{"compound": "S on Si sites at the (211) twin boundary in C11b MoSi2", "system": "one impurity atom per 0.85 nm²", "method": "r2SCAN", "remark": "not checked against measurements", "minimum segregation energy over all sites, relative to a substitutional site in bulk MoSi2 (negative if bound) [eV]": -1.05}